Relaxed structures from a DFT study of the gas-phase ligand exchange RuF5 + Al(CH3)2Cl → RuClF4 + Al(CH3)2F

They can include metastable forms and fragments. Learned potentials proposed many of the starting structures.

The products' complex (1 Al, 2 C, 1 Cl, 5 F, 6 H and 1 Ru atoms, quartet), relaxed in ωB97X-D3(BJ):
16
pbc="F F F"
Ru -1.006 -1.227 -1.815
F -0.921 -2.347 -0.322
F -1.462 0.378 -0.176
F 0.899 -0.423 -1.011
F -0.949 0.251 -2.914
F -2.724 -1.713 -2.268
Al 0.185 0.613 0.146
C 0.42 -0.658 1.996
H -0.047 -1.461 1.4
H -0.191 -0.126 2.733
H 1.503 -0.679 2.152
C 0.987 2.259 0.753
H 2.045 2.119 1.021
H 0.932 2.984 -0.076
H 0.451 2.678 1.617
Cl -0.122 -2.647 -3.234

An intermediate (1 Al, 2 C, 1 Cl, 5 F, 6 H and 1 Ru atoms, quartet), relaxed in ωB97X-D3(BJ):
16
pbc="F F F"
Ru 0.153 1.456 -1.912
F 1.606 2.517 -1.466
F 0.764 1.067 -3.561
F -0.829 2.953 -2.263
F 0.971 -0.323 -1.056
F -0.491 1.356 0.094
Al -0.504 -0.409 -0.09
C -1.247 -1.804 1.008
H -2.109 -2.261 0.496
H -0.511 -2.596 1.215
H -1.596 -1.41 1.976
C 1.316 -0.13 1.831
H 1.825 0.695 1.326
H 0.627 0.095 2.649
H 1.742 -1.134 1.764
Cl -1.716 -0.074 -2.012

The reactants' complex (1 Al, 2 C, 1 Cl, 5 F, 6 H and 1 Ru atoms, quartet), relaxed in ωB97X-D3(BJ):
16
pbc="F F F"
Ru 1.188 1.951 -0.961
F 2.638 2.417 -1.994
F -0.021 2.616 -2.164
F -0.449 1.48 0.28
F 1.095 0.17 -1.429
F 2.225 1.686 0.547
Al -1.055 -0.063 0.785
C -1.8 -1.223 -0.568
H -1.163 -1.245 -1.464
H -2.793 -0.832 -0.851
H -1.935 -2.248 -0.189
C 0.88 -1.18 1.295
H 1.357 -0.247 1.624
H 1.161 -1.574 0.314
H 0.502 -1.869 2.056
Cl -1.83 0.158 2.72

An intermediate (1 Al, 2 C, 1 Cl, 5 F, 6 H and 1 Ru atoms, quartet), relaxed in ωB97X-D3(BJ):
16
pbc="F F F"
Ru 1.043 -0.957 -1.951
F 0.457 -2.715 -1.888
F -0.789 -0.144 -1.225
F 0.556 -0.747 -3.676
F 2.765 -1.514 -2.127
F 1.191 -0.816 0.154
Al 0.174 0.631 0.037
C -0.25 2.007 1.315
H 0.251 2.946 1.03
H -1.333 2.198 1.362
H 0.086 1.735 2.328
C -1.388 -0.944 1.516
H -1.219 -1.814 0.876
H -2.313 -0.374 1.398
H -0.833 -0.861 2.454
Cl 1.601 1.371 -1.603

The reactants' complex (1 Al, 2 C, 1 Cl, 5 F, 6 H and 1 Ru atoms, quartet), relaxed in ωB97X-D3(BJ):
16
pbc="F F F"
Ru 0.845 2.612 -0.165
F 1.556 4.115 -0.947
F -0.919 2.941 -0.518
F 0.906 3.319 1.523
F 0.139 0.806 0.709
F 1.226 1.538 -1.636
Al -0.794 -0.516 0.107
C -1.139 -1.864 1.454
H -1.454 -2.816 1.001
H -1.963 -1.503 2.093
H -0.263 -2.044 2.096
C 0.902 -1.595 -1.001
H 1.115 -0.662 -1.541
H 0.341 -2.382 -1.515
H 1.562 -1.891 -0.18
Cl -2.059 -0.059 -1.48
